interstitial F at the coincidence interface of Si-terminated NiSi2(111) with Ti-terminated TiN(111), 1 solute per 0.88 nm², 7:12 surface unit cell match, twist angle 10.9°, TiN strain -2.8% and -2.8% by RPBE (remark: not checked against measurements; an idealized interface, with no sites tried inside the TiN) => segregation energy from an interstitial site in bulk NiSi2 (negative if bound) (most stable site) -2.26 eV
interstitial carbon at the Σ = 11 (113)[1-10] symmetrical tilt grain boundary in fluorite-type NiSi2, 1 solute atom per 0.72 nm² by DFT-r2SCAN (remark: not checked against measurements) => segregation energy from an interstitial site in bulk NiSi2 (negative if bound) (most stable site) -2.16 eV
interstitial H at the coincidence interface of Si-terminated NiSi2(111) with Si-terminated 3C-SiC(111), one solute atom per 1.13 nm², matched at 9:13 surface cells, rotated by 13.9°, SiC strained by 2.9% and 2.9% by DFT-r2SCAN (remark: not checked against measurements; an idealized interface, with no sites tried inside the SiC) => segregation energy from an interstitial site in bulk NiSi2 (negative if bound) (most stable site) -1.35 eV
interstitial N at the Si-terminated NiSi2(111)/Ta-terminated WC-type TaN(0001) coincidence interface, 1 solute per 0.88 nm², 7:12 surface unit cell match, twist angle 10.9°, TaN strain -1% and -1% by RPBE (remark: not checked against measurements; an idealized interface, with no sites tried inside the TaN) => segregation energy from an interstitial site in bulk NiSi2 (negative if bound) (most stable site) -2.14 eV